Compound & Space group & Functional & Mean distance from Bi to its 14 nearest neighbours [Å] & Mean distance from Sn to its 14 nearest neighbours [Å] \\
\hline
BiSnPd12As2 & P2/m, No. 10 & PBEsol & 2.945 & 2.915 \\